DFT results

Q: What does HSE give for BeGaSiN3 (space group Cc)?
A: The V/N is 9.2 Å^3/atom.

Task: estimate the PET-OMAD-S (machine-learned potential) result for LaCdGa2Al4 (space group P4/mmm).
Answer: V/N 20.2 Å^3/atom